{"formula": "fluorosilicate glass (SiOF) with 7% F (modelled as Si36F8O68)", "case": "reaction Si-O + H2S → Si-SH + H-O of one molecule with one Si-O bond, at one 1.62 Å bond picked as typical, with the attacked Si bonded to 4 O, and the leaving O to 2 Si at an angle of 142° to the bond", "xc": "rev-vdW-DF2 on r2SCAN+rVV10 geometries", "remark": "barely checked against measurements; the glass is a bond-switching model; probably about 0.2 eV too low, to judge by coupled cluster on molecules", "energy of the transition state with respect to the separated reactants (free molecule and glass) [eV]": 2.09, "activation barrier ΔE‡ referenced to the molecule's most stable precursor state at the bond [eV]": 2.53}